Simulation summary

Within harmonic transition-state theory on rev-vdW-DF2, the reaction H2O2* → 2 OH* on Rh(111) precovered with 1.9 (Cp) per nm² (1.57 nm² cell) (remark: this method missed its lab check on clean surfaces' barriers; any barrier to entering the layer is left out) is found to have a log10(reaction probability per collision from the gas) at 300 °C, site blocking by the layer ignored of 0.0. the reaction (CH3)2NNH2* → CH3N(CH2)NH2* + H* on Ir(111) precovered with 2.9 PF3 per nm² (1.03 nm² cell) was studied in harmonic transition-state theory on optB88-vdW//rev-vdW-DF2 (remark: the same calculation in rev-vdW-DF2 missed its lab check on clean surfaces' barriers; any barrier to entering the layer is left out; may be too fast, as any rise to the separated fragments isn't counted), where its log10(reaction probability per collision from the gas) at 300 °C, site blocking by the layer ignored equals 0.0.